First-principles data

1. CdK$_2$Se$_4$Si (space group No. 82): r2SCAN+D3(BJ) (remark: doubtful) hole eff. mass (directional harmonic avg.) 0.807 mₑ
2. Al$_3$InS$_2$Si$_2$ (space group No. 5): DFT-PBEsol hole eff. mass (directional harmonic avg.) 0.628 mₑ, polycrystalline shear modulus in the Voigt-Reuss-Hill approximation 29.69 GPa, E$_{Hill}$ 77.19 GPa, maximum zone-centre vibrational frequency of the computational cell 465.4 1/cm, enthalpy of mixing ΔH$_{mix}$ from the I$\bar{4}$2d end members Al$_2$SiS and In$_2$SiS -4.358 meV/atom, Hill-averaged Poisson ratio 0.300
3. Cd$_4$HgSe$_5$ (space group No. 160): DFT-r2SCAN hole eff. mass (directional harmonic avg.) 0.166 mₑ
4. AgZnVS4 (space group I-4): DFT-PBEsol (remark: doubtful: the gap is so narrow that the bands may be inverted) hole eff. mass (directional harmonic avg.) 0.881 mₑ
5. MgO$_4$SnZn$_2$ (space group No. 25): rVV10 (remark: doubtful) hole eff. mass (directional harmonic avg.) 0.841 mₑ
6. BaBeHSb (space group No. 156): DFT-PBEsol hole eff. mass (directional harmonic avg.) 0.697 mₑ, polycrystalline shear modulus in the Voigt-Reuss-Hill approximation 39.22 GPa, E$_{Hill}$ 93.59 GPa, elastic tensor component C$_{11}$ 115.8 GPa, elastic tensor component C$_{12}$ 20.77 GPa
7. Br$_2$CaCd (space group No. 166): DFT-r2SCAN hole eff. mass (directional harmonic avg.) 0.854 mₑ
8. Al$_4$BSb$_5$ (space group No. 8): OFR2 hole eff. mass (directional harmonic avg.) 0.171 mₑ